Calculated properties

When a surface Cu atom (bonded to 9 Cu, and to N of the adsorbate; 0.1 Å above the adsorbate-free surface's top heavy atom; one of 2 alike) beside intact adsorbed NH2 on uncovered (111) face of copper (coverage 1.14 per nm²) is calculated with PBEsol ΔSCF on r2SCAN+rVV10 geometries, the binding energy of the Cu 2p3/2 photoemission line (zero at the Fermi level, calibrated using one measured line) is 932.54 eV and the Cu 2p3/2 chemical shift referenced to the substrate's own Cu 2p3/2 line is -0.27 eV.